PBE gives Sr2CoGeSi2 (space group Fmmm) a magnetic moment of 0.00 μB per atom.

SevenNet-l3i5 (machine-learned potential) predicts that MoReSe4 (molybdenum rhenium selenide) (space group P-6m2) (remark: doubtful: it includes the strain energy of another functional's geometry) has a formation energy of -0.37 eV per atom.

PBE gives KLaHf2Se6 (potassium lanthanum hafnium selenide) (space group P4/mmm) a calculated smallest direct gap of 0.585 eV.

r²SCAN predicts that W2Hf2SeSTe6 (space group Pm) has a density of states within about 0.4 eV of the Fermi level of 0.305 states/eV per atom.

PBE gives Ba2SrHf3O9 (barium strontium hafnium oxide) (space group P4/mmm) an elastic Debye temperature of 474.8 K.

PET-OMat-S (machine-learned potential) predicts that Pb2BiTaO6 (lead bismuth tantalum oxide) (space group Amm2) ((001)-plane biaxial strain: -1.5%) has an energy relative to the unstrained cell of 2.631 meV/atom and a mean in-plane stress, positive in tension of -1.601 GPa.

PBEsol gives LuGa3O6 (lutetium gallium oxide) (space group Cm) (remark: doubtful: it relaxed to a cell whose proportions differ from the given one's by over 8%) a transverse speed of sound in a polycrystal of 3.225 km/s and an elastic Debye temperature of 466.8 K.

PET-OMAD-S (machine-learned potential) gives Ta3VC4 (tantalum vanadium carbide) (space group P21/m) a formation energy of -0.63 eV per atom.

r²SCAN predicts that La2Ag4MgCd intermetallic (space group P4/mmm) has a lowest optical phonon at the zone centre (negative if imaginary) of -26.75 cm⁻¹.

PBE0 predicts that CdAs2 (cadmium arsenide) (space group I4122) ((001)-plane biaxial strain: +3%) has a calculated smallest direct gap of 2.151 eV.

PBEsol gives Ga3AlO6 (space group Cm) (-1.5% biaxial strain in the (010) plane, other dimensions held) a mean distance to the nearest neighbour of 1.840 Å, a shortest distance from O to its first shell of neighbours of 1.815 Å and a longest distance from O to its first shell of neighbours of 2.050 Å.

RPBE predicts that CrFeHgZn intermetallic (space group P4mm) (remark: not the ground state; doubtful: it relaxed to a cell whose proportions differ from the given one's by over 8%) has a magnetic moment of 1.59 μB per atom.